hexagonal MoSeTe [P$\bar{6}$m2]
functional: rev-vdW-DF2
formation energy: -0.44 eV/atom

hexagonal TaN [P$\bar{6}$2m]
functional: DFT (PBE)
formation energy: -1.18 eV/atom
experiment: TaN (phase not stated): formation enthalpy -58.2 kcal/mol (298 K)

monoclinic Be$_2$CdZnTe$_4$ [Cm]
functional: DFT (r2SCAN)
formation energy: -0.48 eV/atom

tetragonal Ni$_2$CuZn$_3$ [P4/mmm]
functional: BLYP
remark: doubtful: it includes the strain energy of another functional's geometry
formation energy: -0.09 eV/atom